Simulation summary

sapphire (Al2O3), chlorine at the oxygen position complexed with zirconium at the aluminum position, charge 0, spin 1, about C1 symmetry, nucleus: Cl with 3 Al at 2.11 to 2.26 Å and 1 Zr at 2.35 Å, part of the defect, 2.35 Å from the atom with the most spin; HSE06 (remark: the ground state is unsure; the isotropic part lacks core polarization; in a test radical the isotropic part was over 25% off the all-electron value); ³⁵Cl isotropic HFCC -5.19 MHz; anisotropic ³⁵Cl hyperfine parameter b (A∥ = a + 2b) 1.45 MHz